Computed values

Task: estimate the r2SCAN+rVV10 result for monoclinic Cu₂ZnSnTe₃Se (Cm, #8).
Answer: magnetization M 0.00 μB per atom